PW91 run on stannite SnMnCu2S4 (I-42m, No. 121), Cu-site Mg (MgCu), 12.5% Mg doping finished: average DOS within approximately ±0.4 eV of the Fermi level = 0.163 states/eV per atom, spin polarisation near the Fermi level = -32.67 %, total magnetization of the cell = 19.04 μ_B, highest spin magnetic moment among all atomic sites = 4.205 μ_B
PBEsol run on MnLiPO4 (I-4, No. 82), (100) face, film thickness 12.1 Å finished: electron affinity χ = 3.9 eV